r2SCAN+rVV10 predicts that amorphous Si0.43La0.24Nb0.19Bi0.14O1.9 (remark: a learned potential made the glass) has a mean Z*_Bi of 3.92 e, a mean Z*_La of 4.19 e, a mean Z*_Nb of 5.25 e, a mean Z*_O of -2.11 e and a mean Z*_Si of 3.41 e.

r2SCAN+rVV10 gives amorphous Hf62Si38 oxynitride with 27% N (remark: a learned potential made the glass) a high-frequency relative permittivity (ε∞) of 4.19 and a static permittivity εs of 14.4.

r2SCAN with HSE06's shift predicts that amorphous Ge0.18Te0.47S0.35 (remark: a learned potential made the glass) has a refractive index at 1550 nm of 3.481.

r2SCAN gives the S_O defect in amorphous In–O (40 at.% In and 60 at.% O) (avg. over sites) (remark: the same calculation in HSE06 failed its lab check; a learned potential made the glass) an ε(2+/+) − Ev of 1.50 eV, an ε(+/0) − Ev of 0.41 eV and an ε(2+/0) − Ev of 0.96 eV.

r2SCAN with HSE06's shift gives amorphous Ge0.08Sb0.26S0.66 (remark: a learned potential made the glass) a refractive index at 1550 nm of 2.531.

r2SCAN+rVV10 predicts that amorphous Ge46As18Se36 (remark: a learned potential made the glass; this method failed its lab check; its conductivities tend to be low) has a κAF(600 K) of 0.206 W/(m·K).

HSE06 gives interstitial N in amorphous Si4O5N2 (mean over sites) (remark: this method failed its lab check in oxides; a learned potential made the glass; HSE06 spreads holes too much in silica) an ε(+/0) − Ev of 1.27 eV, an Ec − ε(+/0) of 4.18 eV, an ε(0/-) − Ev of 2.92 eV, an Ec − ε(0/-) of 2.53 eV, an ε(-/2-) − Ev of 3.74 eV and an Ec − ε(-/2-) of 1.71 eV.

r2SCAN predicts that the Ge_Si defect in amorphous Si–N–O (40 at.% Si, 40 at.% N and 20 at.% O) (avg. over sites) (remark: the same calculation in HSE06 failed its lab check in oxides; a learned potential made the glass) has an ε(+/0) − Ev of -0.08 eV, an ε(0/-) − Ev of 3.16 eV, an ε(-/2-) − Ev of 2.23 eV and an ε(0/2-) − Ev of 2.70 eV.